crystal, case, functional, remark, lower limit of the common logarithm of the Cu(111)-to-SiO2 uptake-rate ratio at 150 °C, lower limit of the common logarithm of the Cu(111)-to-SiO2 uptake-rate ratio at 250 °C, lower limit of the common logarithm of the Cu(111)-to-SiO2 uptake-rate ratio at 350 °C, "log10(uptake rate on Cu(111) / uptake rate on SiO2) at 150 °C, upper limit", "log10(uptake rate on Cu(111) / uptake rate on SiO2) at 250 °C, upper limit", "log10(uptake rate on Cu(111) / uptake rate on SiO2) at 350 °C, upper limit"
clean Cu(111) vs. amorphous SiO2 with 4.1 OH/nm², "initial uptake of methoxo(methyl)bis(methylcyclopentadienyl)hafnium after the inhibitor butylphosphonic acid (100 Pa; a full layer wherever it stays), precursor partial pressure 10 Pa", transition-state theory on r2SCAN+rVV10 (no better than guessing on published processes), "this method missed its lab check on sticking probabilities; first steps on ideal surfaces, not a film's selectivity; one patch of a glass that a learned potential made; the limits are for a further step that takes 1 s or no time; the reference surface relaxed to a lower form; the slab has a lower form; this approach missed its lab check on selectivity; uptake on Cu(111) is rough; uptake on SiO2 is rough", -32.8, -28.7, -26.0, -25.1, -20.0, -16.5